Simulation summary

Crystal, Space group, Case, Theory, Remark, Result, measured
Na2ClBr, R-3m, "neutral Cl vacancy, 28-atom cell, from the pure elements", PET-OMat-S (machine-learned potential), -, defect formation energy 4.5 eV, -
monoclinic yttrium niobium oxide YNbO4(001) slab, P2/c, 10.5 Å thick, PBEsol, -, average nearest-neighbor distance 1.941 angstrom; slab thickness between the outermost nuclei 9.873 angstrom; shortest nearest-neighbor distance 1.831 angstrom, -
trigonal ordered WSe1.5Te0.5, P3m1, "neutral Te-on-W antisite defect (next to 3 Se and 3 Te), 24-site supercell", rev-vdW-DF2, -, average outward displacement of the defect's nearest neighbors 0.241 angstrom; max. displacement of host atoms 0.528 angstrom, -
orthorhombic calcium cadmium fluoride CaCdF4(100) slab, Pmmn, 5.8 Å thick, PBEsol+D3, -, surface energy 0.9 J/m², -
rutile TiO2, -, -, optB86b-vdW, doubtful: it includes the strain energy of another functional's geometry, ΔH_f -3.3 eV per atom, "formation enthalpy = -944.75 kJ/mol, or -3.2639 eV/atom (rutile, 298.15 K, oxygen combustion calorimetry)"
trigonal Cd3S2Se, P3m1, "substitutional As impurity at the S site (site 2 of 2), substituted fraction x = 1/8", r²SCAN+D3(BJ)-ATM, "doubtful: the moment doesn't fit the electron count, so bands are partly filled on this k-mesh", net spin magnetic moment per cell 0.778 μB; highest spin magnetic moment among all atomic sites 0.227 μB, -
2H-AlP(11-20) slab, -, 3.9 Å thick, PBEsol, -, IP 6.0 eV, -
orthorhombic Pd2SeO, Fmmm, -, MACE-MPA-0 (machine-learned potential), -, isotropic aggregate V_S 1.562 km s⁻¹; Debye temperature Θ_D from the average sound velocity 205.8 K, -
trigonal ordered Sc0.5Ga0.5N(11-20) slab, P3m1, 8.4 Å thick, PET-OMat-S (machine-learned potential), -, surface energy 1.3 J/m², -
orthorhombic cobalt nickel silicide CoNiSi2, Pmn2_1, "neutral Si-on-Co antisite defect, -1.5% biaxial strain in the (100) plane of the ordered structure, 32-atom supercell, referenced to the pure elements", PBEsol, -, defect formation energy 2.2 eV, -
antifluorite Be2B, Fm-3m, "(111) surface, 13.2 Å film", PBE, -, electronic density of states near the Fermi level (within about 0.2 eV) 0.382 states/eV per atom, -
orthorhombic cobalt nickel silicide Co2NiSi6(100) slab, Immm, 7.6 Å thick, PBE, -, average nearest-neighbor distance 2.320 angstrom; slab thickness between the outermost nuclei 5.881 angstrom; shortest nearest-neighbor distance 2.291 angstrom, -